Sc4PtAu2Zn [R-3m], (11-20) surface, 4.7 Å film / PBEsol / electronic density of states near the Fermi level (within about 0.2 eV): 1.001 states/eV per atom
WSiC2 [R3m] / BEEF-vdW / electronic density of states near the Fermi level (within about 0.4 eV): 0.368 states/eV per atom
lead manganese bromide (PbMn2Br6), substitutional Te on the Br site (TeBr) (next to 3 Mn) in a sheet, 1 in 18 / HSE06 / EA: 5.5 eV
YSc2H3I6 [Cm] / r2SCAN+D3(BJ) / incompressibility: 28 GPa
Cu-Sn compound Cu3Sn [P6_3/mmc], substitutional Zr on the Sn site (ZrSn), 1 in 6 / HSE06 / electronic density of states near the Fermi level (within about 0.4 eV): 0.264 states/eV per atom
Sr-Ca-Au compound SrCa2Au3 [P4/mmm], (110)-oriented surface, 5.1 Å film / HSE06 (remark: doubtful: it includes the strain energy of another functional's geometry) / surface energy per unit area: 0.5 J/m^2
magnesium ruthenium iridium germanide (MgRuIrGe) [F-43m], (110)-oriented surface, 8.5 Å film / HSE06 (remark: doubtful: it includes the strain energy of another functional's geometry) / surface energy per unit area: 1.9 J/m^2
Nb-Ru-Ni-Al compound NbRuNiAl [I-4m2], neutral Ru-on-Nb antisite (RuNb), 32-atom cell / SOGGA / electronic density of states near the Fermi level (within about 0.4 eV): 0.666 states/eV per atom